Compound; Symmetry; Method; Result
La2Pd3Ga4Si; P-4m2; DFT (r2SCAN); "real part of the dielectric function at 633 nm -6.0; imaginary part of the relative permittivity at 633 nm 18"
UCuGe; P-6m2; DFT (r2SCAN); "avg. Bader charge (U) 1.51 e; avg. Bader charge (Cu) -0.52 e; avg. Bader charge (Ge) -0.99 e"